Relaxed structures from a DFT study of atomic H adsorbed on Al-terminated θ-CuAl2(001) precovered with 13.7 H per nm²

They can include metastable forms and reference structures, such as a clean host or a free molecule. Learned potentials proposed many of the starting structures, and made any amorphous part.

A slab (Al80Cu30H26), relaxed in rev-vdW-DF2 with the first 60 atoms held:
136
Lattice="13.5152 0 0 0 13.5152 0 0 0 22.5" pbc="T T F"
Al 2.275 0.068 6
Al 5.474 0.428 6
Al 13.447 2.275 6
Al 3.131 2.635 6
Al 7.681 2.771 6
Al 10.88 3.131 6
Al 5.338 4.978 6
Al 8.537 5.338 6
Al 13.087 5.474 6
Al 2.771 5.834 6
Al 10.744 7.681 6
Al 0.428 8.041 6
Al 4.978 8.177 6
Al 8.177 8.537 6
Al 2.635 10.384 6
Al 5.834 10.744 6
Al 10.384 10.88 6
Al 0.068 11.24 6
Al 8.041 13.087 6
Al 11.24 13.447 6
Cu 0 0 7.218
Cu 9.461 1.352 7.218
Cu 5.406 2.703 7.218
Cu 1.352 4.055 7.218
Cu 10.812 5.406 7.218
Cu 6.758 6.758 7.218
Cu 2.703 8.109 7.218
Cu 12.164 9.461 7.218
Cu 8.109 10.812 7.218
Cu 4.055 12.164 7.218
Al 3.987 0.924 8.435
Al 7.186 1.284 8.435
Al 11.736 1.419 8.435
Al 1.419 1.779 8.435
Al 9.393 3.627 8.435
Al 12.591 3.987 8.435
Al 3.627 4.122 8.435
Al 6.826 4.482 8.435
Al 1.284 6.33 8.435
Al 4.482 6.69 8.435
Al 9.033 6.826 8.435
Al 12.232 7.186 8.435
Al 6.69 9.033 8.435
Al 9.889 9.393 8.435
Al 0.924 9.529 8.435
Al 4.122 9.889 8.435
Al 12.096 11.736 8.435
Al 1.779 12.096 8.435
Al 6.33 12.232 8.435
Al 9.529 12.591 8.435
Cu 0 0 9.653
Cu 9.461 1.352 9.653
Cu 5.406 2.703 9.653
Cu 1.352 4.055 9.653
Cu 10.812 5.406 9.653
Cu 6.758 6.758 9.653
Cu 2.703 8.109 9.653
Cu 12.164 9.461 9.653
Cu 8.109 10.812 9.653
Cu 4.055 12.164 9.653
Al 2.322 0.147 10.694
Al 7.666 2.865 10.672
Al 11.021 3.058 10.741
Al 13.138 5.556 10.709
Al 4.991 8.285 10.685
Al 8.301 8.46 10.708
Al 3.112 2.646 10.848
Al 0.419 8.059 10.835
Al 10.392 10.924 10.765
Al 8.032 13.066 10.796
Al 11.211 13.405 10.842
Al 5.418 0.417 10.866
Al 5.318 4.966 10.862
Al 8.531 5.378 10.861
Al 2.746 5.854 10.867
Al 10.899 7.589 10.942
Al 2.664 10.39 10.875
Al 5.822 10.809 10.895
Al 0.06 11.222 10.861
Al 0.116 2.202 10.973
Cu 9.436 1.277 12.066
Cu 5.35 2.692 12.121
Cu 1.343 4.136 12.13
Cu 10.721 5.338 12.119
Cu 6.769 6.662 12.129
Cu 2.659 8.147 12.128
Cu 12.15 9.46 12.107
Cu 8.056 10.747 12.105
Cu 13.401 13.459 12.13
Cu 4.095 12.166 12.173
Al 7.135 1.203 12.822
Al 9.159 3.549 12.776
Al 6.569 8.945 12.837
Al 9.826 9.215 12.829
Al 12.598 3.953 12.899
Al 4.461 6.728 12.885
Al 1.831 12.145 12.933
Al 11.671 1.354 13.126
Al 0.925 9.509 13.141
Al 3.636 4.067 13.151
H 8.142 11.91 13.224
Al 12.057 11.622 13.324
Al 4.128 0.857 13.4
Al 1.417 6.334 13.386
Al 8.877 6.554 13.43
Al 6.522 4.496 13.467
H 11.552 5.282 13.494
Al 3.873 9.934 13.46
Al 6.262 11.985 13.503
H 0.699 13.394 13.514
H 2.443 1.252 13.571
H 13.247 6.686 13.603
H 10.413 11.941 13.708
H 6.718 0.102 14.011
H 12.046 2.799 14.035
H 8.088 3.838 14.018
H 4.011 5.535 14.017
H 9.359 8.166 14.036
H 5.414 9.246 14.011
H 1.319 10.95 14.026
Al 9.618 13.386 14.049
Al 1.609 2.636 14.056
Al 12.426 8.074 14.093
H 11.189 0.589 14.585
H 3.108 3.348 14.64
H 0.42 8.791 14.642
H 12.633 11.471 14.819
H 4.549 0.742 14.943
H 8.821 5.984 14.926
H 1.831 6.102 14.921
H 6.01 4.64 14.979
H 3.347 10.082 14.968
H 6.108 11.389 14.976
H 0.711 2.344 15.334
H 11.544 7.819 15.386
H 8.834 13.342 15.43

A slab (Al80Cu30H26), relaxed in rev-vdW-DF2 with the first 60 atoms held:
136
Lattice="13.5152 0 0 0 13.5152 0 0 0 22.5" pbc="T T F"
Al 2.275 0.068 6
Al 5.474 0.428 6
Al 13.447 2.275 6
Al 3.131 2.635 6
Al 7.681 2.771 6
Al 10.88 3.131 6
Al 5.338 4.978 6
Al 8.537 5.338 6
Al 13.087 5.474 6
Al 2.771 5.834 6
Al 10.744 7.681 6
Al 0.428 8.041 6
Al 4.978 8.177 6
Al 8.177 8.537 6
Al 2.635 10.384 6
Al 5.834 10.744 6
Al 10.384 10.88 6
Al 0.068 11.24 6
Al 8.041 13.087 6
Al 11.24 13.447 6
Cu 0 0 7.218
Cu 9.461 1.352 7.218
Cu 5.406 2.703 7.218
Cu 1.352 4.055 7.218
Cu 10.812 5.406 7.218
Cu 6.758 6.758 7.218
Cu 2.703 8.109 7.218
Cu 12.164 9.461 7.218
Cu 8.109 10.812 7.218
Cu 4.055 12.164 7.218
Al 3.987 0.924 8.435
Al 7.186 1.284 8.435
Al 11.736 1.419 8.435
Al 1.419 1.779 8.435
Al 9.393 3.627 8.435
Al 12.591 3.987 8.435
Al 3.627 4.122 8.435
Al 6.826 4.482 8.435
Al 1.284 6.33 8.435
Al 4.482 6.69 8.435
Al 9.033 6.826 8.435
Al 12.232 7.186 8.435
Al 6.69 9.033 8.435
Al 9.889 9.393 8.435
Al 0.924 9.529 8.435
Al 4.122 9.889 8.435
Al 12.096 11.736 8.435
Al 1.779 12.096 8.435
Al 6.33 12.232 8.435
Al 9.529 12.591 8.435
Cu 0 0 9.653
Cu 9.461 1.352 9.653
Cu 5.406 2.703 9.653
Cu 1.352 4.055 9.653
Cu 10.812 5.406 9.653
Cu 6.758 6.758 9.653
Cu 2.703 8.109 9.653
Cu 12.164 9.461 9.653
Cu 8.109 10.812 9.653
Cu 4.055 12.164 9.653
Al 2.311 0.204 10.718
Al 7.666 2.866 10.697
Al 10.98 3.084 10.742
Al 5.001 8.288 10.702
Al 8.319 8.436 10.702
Al 5.506 0.385 10.779
Al 0.418 7.973 10.825
Al 10.434 10.954 10.783
Al 11.232 13.457 10.835
Al 13.513 2.285 10.892
Al 3.119 2.72 10.921
Al 5.317 4.959 10.857
Al 8.542 5.396 10.883
Al 13.079 5.411 10.878
Al 2.727 5.827 10.868
Al 10.963 7.577 10.908
Al 2.633 10.399 10.854
Al 5.85 10.844 10.89
Al 0.047 11.26 10.851
Al 8.127 13.015 10.863
Cu 8.173 10.686 12.03
Cu 13.45 0.051 12.116
Cu 9.445 1.3 12.085
Cu 5.377 2.725 12.142
Cu 10.763 5.342 12.12
Cu 6.774 6.709 12.134
Cu 2.706 8.129 12.101
Cu 12.232 9.5 12.11
Cu 4.059 12.157 12.133
Cu 1.316 4.102 12.198
Al 7.12 1.118 12.813
Al 9.171 3.573 12.791
Al 4.462 6.644 12.847
Al 9.958 9.193 12.796
Al 6.581 9.011 12.854
Al 1.74 12.171 12.879
Al 3.96 0.959 13.088
Al 11.728 1.479 13.11
Al 0.989 9.498 13.116
Al 1.114 1.887 13.424
Al 1.529 6.339 13.435
Al 8.88 6.587 13.429
Al 3.896 9.934 13.395
Al 12.21 11.73 13.36
Al 3.503 3.883 13.457
Al 6.518 4.522 13.474
H 11.403 5.521 13.537
H 7.655 10.441 13.512
H 13.335 6.723 13.581
H 10.502 12.036 13.628
Al 12.808 4.376 13.652
H 11.843 2.952 13.901
H 2.515 1.064 13.962
H 8.107 3.881 14.025
H 4.042 5.484 13.99
H 9.371 8.218 14.01
H 5.449 9.355 14.029
H 1.334 10.966 14.003
H 6.857 13.434 13.977
Al 12.496 8.106 14.111
Al 5.412 12.502 14.14
Al 9.756 13.478 14.09
H 4.645 0.469 14.642
H 11.264 0.684 14.603
H 0.493 8.809 14.639
H 0.429 2.092 14.866
H 3.306 3.244 14.917
H 8.847 6.038 14.931
H 3.326 10.086 14.892
H 12.639 11.466 14.887
H 6.049 4.672 14.998
H 1.967 6.274 14.97
H 13.058 4.77 15.178
H 11.595 7.847 15.389
H 5.721 11.591 15.402
H 8.896 13.296 15.412

A slab (Al80Cu30H26), relaxed in rev-vdW-DF2 with the first 60 atoms held:
136
Lattice="13.5152 0 0 0 13.5152 0 0 0 22.5" pbc="T T F"
Al 2.275 0.068 6
Al 5.474 0.428 6
Al 13.447 2.275 6
Al 3.131 2.635 6
Al 7.681 2.771 6
Al 10.88 3.131 6
Al 5.338 4.978 6
Al 8.537 5.338 6
Al 13.087 5.474 6
Al 2.771 5.834 6
Al 10.744 7.681 6
Al 0.428 8.041 6
Al 4.978 8.177 6
Al 8.177 8.537 6
Al 2.635 10.384 6
Al 5.834 10.744 6
Al 10.384 10.88 6
Al 0.068 11.24 6
Al 8.041 13.087 6
Al 11.24 13.447 6
Cu 0 0 7.218
Cu 9.461 1.352 7.218
Cu 5.406 2.703 7.218
Cu 1.352 4.055 7.218
Cu 10.812 5.406 7.218
Cu 6.758 6.758 7.218
Cu 2.703 8.109 7.218
Cu 12.164 9.461 7.218
Cu 8.109 10.812 7.218
Cu 4.055 12.164 7.218
Al 3.987 0.924 8.435
Al 7.186 1.284 8.435
Al 11.736 1.419 8.435
Al 1.419 1.779 8.435
Al 9.393 3.627 8.435
Al 12.591 3.987 8.435
Al 3.627 4.122 8.435
Al 6.826 4.482 8.435
Al 1.284 6.33 8.435
Al 4.482 6.69 8.435
Al 9.033 6.826 8.435
Al 12.232 7.186 8.435
Al 6.69 9.033 8.435
Al 9.889 9.393 8.435
Al 0.924 9.529 8.435
Al 4.122 9.889 8.435
Al 12.096 11.736 8.435
Al 1.779 12.096 8.435
Al 6.33 12.232 8.435
Al 9.529 12.591 8.435
Cu 0 0 9.653
Cu 9.461 1.352 9.653
Cu 5.406 2.703 9.653
Cu 1.352 4.055 9.653
Cu 10.812 5.406 9.653
Cu 6.758 6.758 9.653
Cu 2.703 8.109 9.653
Cu 12.164 9.461 9.653
Cu 8.109 10.812 9.653
Cu 4.055 12.164 9.653
Al 2.31 0.162 10.719
Al 7.667 2.887 10.666
Al 11.018 3.051 10.747
Al 13.136 5.541 10.717
Al 4.994 8.27 10.749
Al 10.863 7.622 10.847
Al 0.415 8.05 10.84
Al 8.215 8.467 10.78
Al 10.41 10.94 10.787
Al 8.049 13.063 10.804
Al 11.239 13.438 10.84
Al 5.415 0.412 10.882
Al 0.065 2.236 10.906
Al 3.13 2.675 10.9
Al 5.299 4.952 10.86
Al 8.535 5.449 10.912
Al 2.712 5.825 10.866
Al 2.669 10.383 10.882
Al 5.835 10.775 10.902
Al 0.058 11.258 10.872
Cu 10.783 5.322 12.039
Cu 13.481 0.029 12.138
Cu 9.471 1.303 12.078
Cu 5.347 2.683 12.142
Cu 6.717 6.701 12.127
Cu 2.645 8.111 12.12
Cu 12.164 9.505 12.125
Cu 8.093 10.709 12.12
Cu 1.362 4.069 12.166
Cu 4.115 12.139 12.17
Al 7.173 1.212 12.816
Al 9.161 3.6 12.769
Al 9.86 9.127 12.81
Al 12.605 4.031 12.938
Al 4.394 6.628 12.865
Al 1.808 12.193 12.923
Al 6.67 8.977 13.117
Al 0.946 9.509 13.13
Al 11.707 1.343 13.177
H 8.207 11.923 13.181
Al 3.514 3.837 13.434
Al 6.502 4.473 13.427
Al 1.405 6.274 13.416
Al 12.244 11.715 13.392
Al 4.258 0.809 13.483
Al 1.153 1.894 13.504
H 11.374 5.26 13.524
Al 3.828 9.949 13.469
Al 6.292 11.97 13.469
H 13.23 6.7 13.612
H 10.552 11.978 13.638
H 2.587 1.045 13.709
H 6.788 0.07 13.987
H 12.018 2.842 14.019
H 8.12 3.931 14.019
H 4.004 5.448 13.998
H 9.585 7.932 13.961
H 5.249 9.132 13.969
H 1.324 10.97 14.004
Al 9.648 13.343 14.029
Al 8.143 6.989 14.094
Al 12.456 8.117 14.133
H 11.182 0.602 14.623
H 7.39 8.47 14.642
H 0.471 8.795 14.639
H 3.256 3.182 14.879
H 6.168 11.285 14.911
H 12.676 11.453 14.917
H 4.716 0.608 15.002
H 0.572 1.991 14.992
H 6.04 4.676 14.95
H 1.829 6.151 14.956
H 3.282 10.103 14.97
H 8.498 6.066 15.335
H 8.87 13.241 15.411
H 11.614 7.884 15.458

A slab (Al80Cu30H26), relaxed in rev-vdW-DF2 with the first 60 atoms held:
136
Lattice="13.5152 0 0 0 13.5152 0 0 0 22.5" pbc="T T F"
Al 2.275 0.068 6
Al 5.474 0.428 6
Al 13.447 2.275 6
Al 3.131 2.635 6
Al 7.681 2.771 6
Al 10.88 3.131 6
Al 5.338 4.978 6
Al 8.537 5.338 6
Al 13.087 5.474 6
Al 2.771 5.834 6
Al 10.744 7.681 6
Al 0.428 8.041 6
Al 4.978 8.177 6
Al 8.177 8.537 6
Al 2.635 10.384 6
Al 5.834 10.744 6
Al 10.384 10.88 6
Al 0.068 11.24 6
Al 8.041 13.087 6
Al 11.24 13.447 6
Cu 0 0 7.218
Cu 9.461 1.352 7.218
Cu 5.406 2.703 7.218
Cu 1.352 4.055 7.218
Cu 10.812 5.406 7.218
Cu 6.758 6.758 7.218
Cu 2.703 8.109 7.218
Cu 12.164 9.461 7.218
Cu 8.109 10.812 7.218
Cu 4.055 12.164 7.218
Al 3.987 0.924 8.435
Al 7.186 1.284 8.435
Al 11.736 1.419 8.435
Al 1.419 1.779 8.435
Al 9.393 3.627 8.435
Al 12.591 3.987 8.435
Al 3.627 4.122 8.435
Al 6.826 4.482 8.435
Al 1.284 6.33 8.435
Al 4.482 6.69 8.435
Al 9.033 6.826 8.435
Al 12.232 7.186 8.435
Al 6.69 9.033 8.435
Al 9.889 9.393 8.435
Al 0.924 9.529 8.435
Al 4.122 9.889 8.435
Al 12.096 11.736 8.435
Al 1.779 12.096 8.435
Al 6.33 12.232 8.435
Al 9.529 12.591 8.435
Cu 0 0 9.653
Cu 9.461 1.352 9.653
Cu 5.406 2.703 9.653
Cu 1.352 4.055 9.653
Cu 10.812 5.406 9.653
Cu 6.758 6.758 9.653
Cu 2.703 8.109 9.653
Cu 12.164 9.461 9.653
Cu 8.109 10.812 9.653
Cu 4.055 12.164 9.653
Al 2.31 0.162 10.719
Al 7.667 2.887 10.667
Al 11.018 3.051 10.747
Al 13.136 5.54 10.717
Al 4.994 8.27 10.75
Al 10.863 7.621 10.847
Al 0.415 8.05 10.84
Al 8.216 8.467 10.78
Al 10.409 10.94 10.787
Al 8.049 13.063 10.804
Al 11.239 13.438 10.84
Al 5.415 0.412 10.882
Al 0.065 2.236 10.906
Al 3.129 2.675 10.901
Al 5.298 4.952 10.859
Al 8.535 5.449 10.912
Al 2.712 5.825 10.866
Al 2.669 10.383 10.882
Al 5.835 10.775 10.902
Al 0.058 11.258 10.872
Cu 10.782 5.321 12.039
Cu 13.481 0.029 12.138
Cu 9.47 1.303 12.078
Cu 5.347 2.683 12.142
Cu 6.717 6.701 12.127
Cu 2.645 8.111 12.12
Cu 12.164 9.505 12.125
Cu 8.093 10.709 12.12
Cu 1.361 4.069 12.166
Cu 4.115 12.139 12.17
Al 7.173 1.212 12.816
Al 9.161 3.599 12.769
Al 9.86 9.127 12.81
Al 12.604 4.03 12.938
Al 4.394 6.628 12.865
Al 1.808 12.193 12.923
Al 6.67 8.976 13.117
Al 0.946 9.509 13.13
Al 11.707 1.343 13.178
H 8.207 11.923 13.181
Al 3.514 3.836 13.434
Al 6.502 4.472 13.427
Al 1.405 6.273 13.416
Al 12.244 11.714 13.392
Al 4.258 0.808 13.483
Al 1.153 1.894 13.504
H 11.374 5.26 13.524
Al 3.828 9.949 13.469
Al 6.292 11.97 13.469
H 13.23 6.699 13.611
H 10.552 11.978 13.638
H 2.588 1.046 13.708
H 6.787 0.07 13.988
H 12.018 2.842 14.019
H 8.12 3.93 14.019
H 4.004 5.447 13.998
H 9.585 7.932 13.961
H 5.25 9.133 13.97
H 1.324 10.969 14.004
Al 9.647 13.342 14.029
Al 8.144 6.988 14.094
Al 12.456 8.116 14.133
H 11.181 0.602 14.623
H 7.39 8.47 14.643
H 0.471 8.795 14.639
H 3.255 3.181 14.878
H 6.168 11.286 14.912
H 12.676 11.452 14.917
H 4.716 0.608 15.002
H 0.572 1.991 14.992
H 6.04 4.676 14.95
H 1.829 6.15 14.956
H 3.282 10.103 14.97
H 8.499 6.066 15.334
H 8.87 13.241 15.411
H 11.613 7.884 15.457

A slab (Al80Cu30H25), relaxed in rev-vdW-DF2 with the first 60 atoms held:
135
Lattice="13.5152 0 0 0 13.5152 0 0 0 22.5" pbc="T T F"
Al 2.275 0.068 6
Al 5.474 0.428 6
Al 13.447 2.275 6
Al 3.131 2.635 6
Al 7.681 2.771 6
Al 10.88 3.131 6
Al 5.338 4.978 6
Al 8.537 5.338 6
Al 13.087 5.474 6
Al 2.771 5.834 6
Al 10.744 7.681 6
Al 0.428 8.041 6
Al 4.978 8.177 6
Al 8.177 8.537 6
Al 2.635 10.384 6
Al 5.834 10.744 6
Al 10.384 10.88 6
Al 0.068 11.24 6
Al 8.041 13.087 6
Al 11.24 13.447 6
Cu 0 0 7.218
Cu 9.461 1.352 7.218
Cu 5.406 2.703 7.218
Cu 1.352 4.055 7.218
Cu 10.812 5.406 7.218
Cu 6.758 6.758 7.218
Cu 2.703 8.109 7.218
Cu 12.164 9.461 7.218
Cu 8.109 10.812 7.218
Cu 4.055 12.164 7.218
Al 3.987 0.924 8.435
Al 7.186 1.284 8.435
Al 11.736 1.419 8.435
Al 1.419 1.779 8.435
Al 9.393 3.627 8.435
Al 12.591 3.987 8.435
Al 3.627 4.122 8.435
Al 6.826 4.482 8.435
Al 1.284 6.33 8.435
Al 4.482 6.69 8.435
Al 9.033 6.826 8.435
Al 12.232 7.186 8.435
Al 6.69 9.033 8.435
Al 9.889 9.393 8.435
Al 0.924 9.529 8.435
Al 4.122 9.889 8.435
Al 12.096 11.736 8.435
Al 1.779 12.096 8.435
Al 6.33 12.232 8.435
Al 9.529 12.591 8.435
Cu 0 0 9.653
Cu 9.461 1.352 9.653
Cu 5.406 2.703 9.653
Cu 1.352 4.055 9.653
Cu 10.812 5.406 9.653
Cu 6.758 6.758 9.653
Cu 2.703 8.109 9.653
Cu 12.164 9.461 9.653
Cu 8.109 10.812 9.653
Cu 4.055 12.164 9.653
Al 2.306 0.2 10.724
Al 7.663 2.864 10.694
Al 10.979 3.083 10.747
Al 5.026 8.329 10.717
Al 8.312 8.457 10.693
Al 5.486 0.393 10.785
Al 0.401 7.979 10.825
Al 10.415 10.935 10.774
Al 11.232 13.452 10.828
Al 0 2.281 10.896
Al 3.118 2.72 10.923
Al 5.312 4.966 10.859
Al 8.535 5.395 10.886
Al 13.075 5.41 10.877
Al 2.721 5.831 10.872
Al 10.928 7.606 10.939
Al 2.625 10.398 10.854
Al 0.025 11.257 10.862
Al 8.112 13.011 10.861
Al 5.882 10.892 10.995
Cu 13.446 0.052 12.121
Cu 9.441 1.285 12.081
Cu 5.366 2.728 12.145
Cu 10.761 5.329 12.111
Cu 6.771 6.724 12.133
Cu 2.685 8.127 12.099
Cu 12.174 9.506 12.128
Cu 8.155 10.74 12.064
Cu 4.03 12.163 12.131
Cu 1.311 4.1 12.201
Al 7.117 1.127 12.809
Al 9.169 3.559 12.791
Al 4.461 6.664 12.849
Al 6.661 9.037 12.91
Al 9.847 9.262 12.877
Al 1.728 12.168 12.889
Al 3.967 0.954 13.117
Al 11.716 1.463 13.122
Al 0.965 9.494 13.116
Al 1.104 1.892 13.437
Al 1.522 6.337 13.445
Al 8.879 6.553 13.433
Al 3.897 9.909 13.394
Al 12.225 11.732 13.386
Al 3.498 3.886 13.464
Al 6.512 4.528 13.475
H 11.37 5.564 13.531
Al 12.779 4.389 13.63
H 13.327 6.725 13.574
H 10.522 12.022 13.621
H 11.838 2.946 13.897
H 2.51 1.065 13.965
H 8.088 3.847 14.015
H 4.034 5.491 13.981
H 9.445 8.118 14.024
H 5.451 9.331 14.037
H 1.319 10.957 14.006
H 6.86 13.463 13.986
Al 12.472 8.1 14.111
Al 5.451 12.472 14.095
Al 9.737 13.441 14.073
H 4.658 0.429 14.642
H 11.24 0.666 14.603
H 0.475 8.801 14.635
H 0.422 2.084 14.881
H 3.299 3.249 14.924
H 8.818 5.963 14.919
H 3.322 10.091 14.886
H 12.65 11.484 14.916
H 6.048 4.683 14.999
H 1.955 6.273 14.981
H 13.025 4.779 15.158
H 5.77 11.556 15.35
H 11.596 7.832 15.405
H 8.884 13.253 15.399
